Calculated properties

Calculations on Mg on Cd's site in Mg2CdS3 (space group Fdd2) (in the growth that favours it most) with r2SCAN with HSE06 band edges yield a defect formation energy of the +2 charge state for E_F at the valence band edge of 0.12 eV, a defect formation energy of the +1 charge state for E_F at the valence band edge of -0.04 eV and a defect formation energy of the 0 charge state for E_F at the valence band edge of 0.03 eV.

Calculations on PrIrP (space group I41md) with r2SCAN meta-GGA yield a V/N of 20.2 A^3/atom.

With r2SCAN with HSE06 band edges, we obtain for H vacancy in Na2Mg2NiH6 (space group Pnma) (site 8d at 0.22 0.48 0.87) an emission FWHM at 300 K for electron capture in charge state +1 of 0.52 eV.

Calculations on the (010) face of Ag2NiRhF8 (space group P2/m) (half a layer of NiF2 termination above Ag) with r2SCAN meta-GGA yield an E_surf of 0.55 J/m².